First-principles data

Within r²SCAN+rVV10, 1T-HfS2 (space group P-3m1) is found to have a calculated difference between the minimum direct gap and the fundamental band gap of the freestanding monolayer of 0.78 eV, a monolayer ionization potential of 6.70 eV, a vacuum level difference across the freestanding monolayer of 0.00 eV, a calculated bulk-to-monolayer band-gap widening of 0.29 eV and a net magnetic moment per unit area of a freestanding monolayer of 0 μB per nm².